Simulation summary

transition-state theory on r2SCAN+rVV10 gives the etch step (*NH)(*O)2SiF + HF(g) + NH3(g) → (*NH)(*O)SiF2 + *OH + NH3(g) (HF breaking the Si-O back bond, with NH3 as the proton's relay; NH in place of one of the site's O neighbours) on α-cristobalite SiO2(101) slab terminated by 4.9 single Si–OH groups per nm² of surface (in-plane cell area of 1.63 nm²) (remark: this method missed its lab check on barriers; a barrierless path may exist; a proton is already shared or passed in the adsorbed state; the products lie above the transition state; the saddle may be that of another motion) a base-10 logarithm of the first-order rate constant in s⁻¹ for reaction of the adsorbed reactant at 250 °C of 2.0 and a base-10 logarithm of the first-order rate constant in s⁻¹ for reaction of the adsorbed reactant at 600 °C of 6.7.

transition-state theory on RPBE//r2SCAN+rVV10 predicts that the reaction N-H* + N-Si(NH2)3* → (N)2Si(NH2)2* + NH3 (condensation; following N-H* + SiCl4 → N-SiCl3* + HCl and then N-SiCl3* + NH3 → N-SiCl2(NH2)* + HCl and then N-SiCl2(NH2)* + NH3 → N-SiCl(NH2)2* + HCl and then N-SiCl(NH2)2* + NH3 → N-Si(NH2)3* + HCl; the grafted Si is bonded to one NH of the surface) on β-Si3N4(0001) terminated with 6.0 NH2 and 6.0 NH groups per nm² (simulation cell of area 1.50 nm²) (remark: not checked against measurements; a higher saddle may lie on the way) has a base-10 logarithm of the rate constant in s⁻¹ for crossing the activation barrier at 100 °C of -21.4, a base-10 logarithm of the rate constant in s⁻¹ for crossing the activation barrier at 200 °C of -14.4, a base-10 logarithm of the rate constant in s⁻¹ for crossing the activation barrier at 300 °C of -9.9 and a base-10 logarithm of the rate constant in s⁻¹ for crossing the activation barrier at 400 °C of -6.7.

transition-state theory on HSE06-D3(BJ)//r2SCAN+rVV10 with a CCSD(T) cluster correction gives the etch step (*GeH)(*Si)2Si(OH) + HF(g) + HF(g) → (*GeH)(*Si)2SiF + HF(g) + H2O(g) (HF replacing OH, with a second HF as the proton's relay) on (100) surface of Si0.5Ge0.5 whose dimers each carry OH on silicon and H on germanium, on alternate sides of the row (silicon atom with starting bonds of 1.66 Å to oxygen, 2.35 and 2.36 Å to silicon and 2.47 Å to germanium, losing the 1.66 Å bond, 1.22 nm² simulation cell) (remark: r2SCAN+rVV10 missed its lab check on barriers; one random arrangement of the alloy) a base-10 logarithm of the first-order rate constant in s⁻¹ for reaction of the adsorbed reactant at 25 °C of -7.6, a base-10 logarithm of the first-order rate constant in s⁻¹ for reaction of the adsorbed reactant at 250 °C of 0.6 and a base-10 logarithm of the first-order rate constant in s⁻¹ for reaction of the adsorbed reactant at 600 °C of 5.0.

transition-state theory on rev-vdW-DF2//r2SCAN+rVV10 predicts that the etch step (*Ge)2(*GeH)GeF + HCl(g) → (*Ge)2GeClF + *GeH2 (HCl breaking the Ge-Ge dimer bond) on Ge(100)-(2×1):H with one H per dimer atom (in-plane cell area of 1.28 nm²) (remark: r2SCAN+rVV10 missed its lab check on barriers) has a base-10 logarithm of the first-order rate constant in s⁻¹ for reaction of the adsorbed reactant at 25 °C of -8.0, a base-10 logarithm of the first-order rate constant in s⁻¹ for reaction of the adsorbed reactant at 250 °C of 1.0 and a base-10 logarithm of the first-order rate constant in s⁻¹ for reaction of the adsorbed reactant at 600 °C of 5.7.

transition-state theory on HSE06-D3(BJ)//r2SCAN+rVV10 with a ωB97M-V cluster correction gives the reaction O-H* + O-GaMe2* → (O)2GaMe* + CH4 (later ligand exchange; following O-H* + GaMe3 → O-GaMe2* + CH4; the grafted Ga is bonded to one O and one OH of the surface) on 2×1-reconstructed silicon (100) surface with each dimer capped by one OH and one H, every OH at the same end along the row (simulation cell of area 1.18 nm²) (remark: r2SCAN+rVV10 missed its lab check on barriers) a base-10 logarithm of the rate constant in s⁻¹ for crossing the activation barrier at 100 °C of -3.2, a base-10 logarithm of the rate constant in s⁻¹ for crossing the activation barrier at 200 °C of 0.1, a base-10 logarithm of the rate constant in s⁻¹ for crossing the activation barrier at 300 °C of 2.3 and a base-10 logarithm of the rate constant in s⁻¹ for crossing the activation barrier at 400 °C of 3.8.

transition-state theory on HSE06-D3(BJ)//r2SCAN+rVV10 gives the reaction O-AlMeCl* + N2O → O-AlCl(OMe)* + N2 (oxidant's insertion; following O-H* + AlMe2Cl → O-AlMeCl* + CH4; the grafted Al is bonded to one O and two OH of the surface) on hydroxylated α-Al2O3(0001) surface with 15.3 nm⁻² of bridging OH (simulation cell of area 1.37 nm²) (remark: not checked against measurements) a log10 of the first-order rate constant in s⁻¹ for barrier crossing from the adsorbed state at 300 °C of -5.6 and a log10 of the first-order rate constant in s⁻¹ for barrier crossing from the adsorbed state at 400 °C of -3.0.